According to rev-vdW-DF2, the band of the bend of NH bonded to Mo and N (mixed with the rock of NH2 bonded to N; the higher in wavenumber of 2 such; one mode per cell) at the reacting site after the step O-MoCl4* + N2H4 → O-MoCl3(NHNH2)* + HCl (earlier: MoCl5 binds at O-H and loses Cl as HCl) on Q³ α-cristobalite SiO$_{2}$(101) surface (4.9 SiOH nm⁻²) (supercell cross-section 1.6 nm²) (remark: such values missed their lab check in r2SCAN+rVV10; the product may have lower forms) has a harmonic wavenumber of 1445 cm^-1.